Computed values

Within PBEsol, Cu substituting for Co in VCo2Pt [P4/mmm] (1 in 16) is found to have a density of states within about 0.4 eV of the Fermi level of 0.963 states/eV per atom, a spin polarisation near the Fermi level of -22.69 %, a net spin moment of the cell of 4.438 μB and a largest spin moment on one atom of 0.633 μB.
A neutral carbon antisite on the nitrogen site (C_{N}) in C2 N2 Nb3 Ti1 [I4/mmm, no. 139] (32 atoms per supercell) was studied in HSE06, where its density of states within about 0.4 eV of the Fermi level equals 0.320 states/eV per atom.
Within HSE06, a lutetium-on-calcium substitution (Lu_{Ca}) (12-fold site) in Au2 Ca3 Sb4 Zn2 [P-3m1, no. 164] (1-in-9 replacement) is found to have a density of states within about 0.4 eV of the Fermi level of 0.230 states/eV per atom.
A neutral vacant nickel site (Va_{Ni}) (12-fold site) in Ni5 Si2 [Cccm, no. 66] (28 atoms per supercell) was studied in r2SCAN+rVV10, where its density of states within about 0.4 eV of the Fermi level equals 0.543 states/eV per atom.
Within HSE12, a neutral vacant nitrogen site (Va_{N}) (site 3 of 6) in Mo2 N6 Ta1 W3 [P3m1, no. 156] (48 atoms per supercell) is found to have a density of states within about 0.4 eV of the Fermi level of 0.442 states/eV per atom.
ordered PdIn0.75Al0.25 [R3, no. 146] was studied in r2SCAN+SOC, where its density of states within about 0.4 eV of the Fermi level equals 0.286 states/eV per atom.
Within r2SCAN, a magnesium-on-cobalt substitution (Mg_{Co}) in Co3 Si1 [P63/mmc, no. 194] (1-in-18 replacement) is found to have a density of states within about 0.4 eV of the Fermi level of 1.071 states/eV per atom.
A neutral vacant tellurium site (Va_{Te}) in Cu1 Se4 Ta4 Te4 [I-4m2, no. 119] (26 atoms per supercell) was studied in r2SCAN+D3(BJ)-ATM+SOC (remark: doubtful: the average over energy may be far from the value at the Fermi level itself, and can even change the other way), where its density of states within about 0.4 eV of the Fermi level equals 0.422 states/eV per atom.
Within optB88-vdW, Rh5 Sr2 Zn5 [Pmmm, no. 47] is found to have a density of states within about 0.4 eV of the Fermi level of 0.636 states/eV per atom.
A gallium-on-titanium substitution (Ga_{Ti}) (3-fold site) in C5 Ti8 [R-3m, no. 166] (1-in-16 replacement) was studied in BEEF-vdW, where its density of states within about 0.4 eV of the Fermi level equals 0.499 states/eV per atom.
Within PBEsol, Ag substituting for Si in Fe5B2Si [I4/mcm] (1 in 4) (remark: doubtful: it relaxed to a cell whose proportions differ from the given one's by over 8%) is found to have a density of states within about 0.4 eV of the Fermi level of 0.859 states/eV per atom, a spin polarisation near the Fermi level of -39.45 %, a net spin moment of the cell of 33.33 μB and a largest spin moment on one atom of 1.980 μB.
Within r2SCAN, C4 Ge3 Si6 Sn1 [P1, no. 1] is found to have a density of states within about 0.4 eV of the Fermi level of 0.131 states/eV per atom.
A silver-on-copper substitution (Ag_{Cu}) (next to 10 Cu and 2 Ir) in Cu7 Ir1 [Fm-3m, no. 225] (1-in-28 replacement) was studied in PBEsol, where its density of states within about 0.4 eV of the Fermi level equals 0.509 states/eV per atom.
A zirconium-on-thulium substitution (Zr_{Tm}) in Na1 S2 Tm1 [R-3m, no. 166] (doped with 25% zirconium) was studied in HSE06, where its density of states within about 0.4 eV of the Fermi level equals 0.267 states/eV per atom, its spin polarisation near the Fermi level equals -86.57 %, its net spin moment of the cell equals 5.003 μB and its largest spin moment on one atom equals 1.937 μB.
Within OFR2, Bi1 Ca1 Pd3 [Imma, no. 74] is found to have a density of states within about 0.4 eV of the Fermi level of 0.481 states/eV per atom.
Pb substituting for As in Y5As3 [P-31m] (1 in 18) was studied in AM05, where its density of states within about 0.4 eV of the Fermi level equals 0.730 states/eV per atom.
A neutral vacant gold site (Va_{Au}) in Au1 Ca2 Cu1 [P4/mmm, no. 123] (32 atoms per supercell) was studied in PBEsol, where its density of states within about 0.4 eV of the Fermi level equals 0.646 states/eV per atom.
Within revTPSS, Mo substituting for Ti (next to 3 Ni and 11 Ti) in Ti13Ni2 [P-1] (7.69% Mo) is found to have a density of states within about 0.4 eV of the Fermi level of 1.282 states/eV per atom.
A lead-on-silicon substitution (Pb_{Si}) in La2 Pd1 Si3 [P6/mmm, no. 191] (1-in-12 replacement) was studied in HSE06, where its density of states within about 0.4 eV of the Fermi level equals 0.350 states/eV per atom.
Within TM, Pt2 Sr1 Zn3 [P6/mmm, no. 191] is found to have a density of states within about 0.4 eV of the Fermi level of 0.377 states/eV per atom.
A neutral vacant selenium site (Va_{Se}) (site 1 of 3) in Se3 V2 [C2/m, no. 12] (30 atoms per supercell) was studied in r2SCAN (remark: doubtful), where its density of states within about 0.4 eV of the Fermi level equals 0.429 states/eV per atom, its spin polarisation near the Fermi level equals -0.01 %, its net spin moment of the cell equals 7.884 μB and its largest spin moment on one atom equals 2.011 μB.
C7 Ge1 Si8 [Amm2, no. 38] was studied in PBEsol, where its density of states within about 0.4 eV of the Fermi level equals 0.043 states/eV per atom.
Within r2SCAN, MgZr2Ir3 [P4/mmm] is found to have a density of states within about 0.4 eV of the Fermi level of 0.476 states/eV per atom.
A neutral vacant yttrium site (Va_{Y}) in Al7 Ca1 Cu2 Y2 [C2/m, no. 12] (36 atoms per supercell) was studied in r2SCAN, where its density of states within about 0.4 eV of the Fermi level equals 0.369 states/eV per atom.
Within PBEsol, Bi substituting for Mn (site 1 of 2) in MgCuMn3O8 [C2/m] (1 in 6) (remark: doubtful) is found to have a density of states within about 0.4 eV of the Fermi level of 0.188 states/eV per atom, a spin polarisation near the Fermi level of 33.47 %, a net spin moment of the cell of 12 μB and a largest spin moment on one atom of 2.485 μB.
Within HSE06, Ag3 Cu1 Hf2 P4 [Cm, no. 8] is found to have a density of states within about 0.4 eV of the Fermi level of 0.073 states/eV per atom.
Within LDA, B2 IrAl [Pm-3m, no. 221] is found to have a density of states within about 0.4 eV of the Fermi level of 0.369 states/eV per atom.
Within rMS-RPBEl, In3 Pt2 [P-3m1, no. 164] is found to have a density of states within about 0.4 eV of the Fermi level of 0.252 states/eV per atom.
Pt4 Si1 [P4/nmm, no. 129] was studied in OFR2, where its density of states within about 0.4 eV of the Fermi level equals 0.622 states/eV per atom.
Within v2-sregTM, a neutral Ir-on-Mg antisite in MgNb2Ir3 [P4/mmm] (24-atom cell) is found to have a density of states within about 0.4 eV of the Fermi level of 0.911 states/eV per atom.
As4 Hf1 Sc7 [I-42m, no. 121] was studied in r2SCAN (remark: doubtful), where its density of states within about 0.4 eV of the Fermi level equals 0.703 states/eV per atom and its energy of mixing from Sc2As and Hf2As in the P4/nmm structure equals 0.766 meV/atom.
Within r2SCAN, La3 Ru1 Te1 [C2/m, no. 12] (remark: doubtful: the cell's symmetry or starting geometry may have kept it from a lower structure) is found to have a density of states within about 0.4 eV of the Fermi level of 0.669 states/eV per atom.